Calculated properties

* pseudomorphic Au overlayer on W(100): r²SCAN+rVV10 biaxial misfit strain relative to the film's own fcc (100) plane (tensile positive) 9.0 %, ε∥ relative to bcc (100) at the same atomic volume (+ tensile, − compressive) -2.9 %
* pseudomorphic Ti on Re(0001): r²SCAN+rVV10 biaxial misfit strain relative to the film's own hcp (0001) plane (tensile positive) -6.0 %
* pseudomorphic Nb on Rh(100): r²SCAN+rVV10 pseudomorphic strain of the layer relative to its own body-centred cubic (100) plane (positive when stretched) -18.7 %, equi-biaxial in-plane strain referenced to volume-matched fcc (100) (positive = tensile) -8.7 %
* pseudomorphic Pd overlayer on Au(110): r²SCAN+rVV10 biaxial misfit strain relative to the film's own fcc (110) plane (tensile positive) 5.4 %
* pseudomorphic Ni overlayer on Rh(110): r²SCAN+rVV10 biaxial misfit strain relative to the film's own fcc (110) plane (tensile positive) 9.3 %
* pseudomorphic nickel on face-centred cubic cobalt (100): r²SCAN+rVV10 biaxial misfit strain relative to the film's own fcc (100) plane (tensile positive) 1.1 %
* pseudomorphic Ru/TiN(100) with a clean substrate surface: r²SCAN+rVV10 ε∥ relative to bcc (100) at the same atomic volume (+ tensile, − compressive) -0.2 %
* pseudomorphic Al overlayer on Pt(100): r²SCAN+rVV10 biaxial misfit strain relative to the film's own fcc (100) plane (tensile positive) -1.6 %
* pseudomorphic Ir on Al(110): r²SCAN+rVV10 biaxial misfit strain relative to the film's own fcc (110) plane (tensile positive) 4.1 %
* pseudomorphic Cu overlayer on bare WC(0001)-W: r²SCAN+rVV10 biaxial misfit strain relative to the film's own fcc (111) plane (tensile positive) 15.5 %
* pseudomorphic Ni/MgO(100) with a clean substrate surface: r²SCAN+rVV10 biaxial misfit strain relative to the film's own fcc (100) plane (tensile positive) 21.0 %, ε∥ relative to bcc (100) at the same atomic volume (+ tensile, − compressive) 7.8 %
* pseudomorphic Pt overlayer on Zn(0001): r²SCAN+rVV10 biaxial misfit strain relative to the film's own fcc (111) plane (tensile positive) -6.5 %
* pseudomorphic Ti/ZrN(100) with a clean substrate surface: r²SCAN+rVV10 ε∥ relative to bcc (100) at the same atomic volume (+ tensile, − compressive) -0.4 %
* pseudomorphic Al overlayer on Au(111): r²SCAN+rVV10 biaxial misfit strain relative to the film's own fcc (111) plane (tensile positive) 2.8 %
* pseudomorphic Ta overlayer on Pt(100): r²SCAN+rVV10 pseudomorphic strain of the layer relative to its own body-centred cubic (100) plane (positive when stretched) -15.7 %, equi-biaxial in-plane strain referenced to volume-matched fcc (100) (positive = tensile) -5.4 %
* pseudomorphic Ni overlayer on Ag(100): r²SCAN+rVV10 biaxial misfit strain relative to the film's own fcc (100) plane (tensile positive) 17.6 %, ε∥ relative to bcc (100) at the same atomic volume (+ tensile, − compressive) 4.8 %